PBEsol ΔSCF on r2SCAN+rVV10 geometries gives a surface Hf atom (bonded to 6 O, and to N of the adsorbate; 1.8 Å below the adsorbate-free surface's top heavy atom) beside intact adsorbed benzotriazole on hydroxyl-covered monoclinic HfO2(-111) with OH densities of 2.3 nm⁻² (terminal) and 2.3 nm⁻² (bridging) (coverage 0.76 per nm²) (remark: its lab check passed, but had no case like this; less sure for a transition metal in a compound) a core-level Hf 4f7/2 binding-energy shift (relative to the substrate's own line) of 0.10 eV.